crystal, space group, system, functional, remark, result
orthorhombic NbTaV, #74, +4.5% [100]/[001] shear strain, hybrid DFT (HSE06), without LO-TO splitting, highest-frequency Γ mode without LO–TO splitting 318 cm^-1
hexagonal Sb2Te, #164, "+1.6% [1-100] uniaxial strain, lateral dimensions fixed", DFT (r2SCAN), -, DOS near EF (about ±0.2 eV) 0.066 states/eV per atom
trigonal ordered Mg0.25Cd0.25Zn0.5Te, #156, -, PET-OMat-S+D3(BJ) (machine-learned potential), -, atomic volume 31.0 Å³/atom
tetragonal VMnGa, #107, -, MACE-MPA-0 (machine-learned potential), -, bulk elastic modulus 146 GPa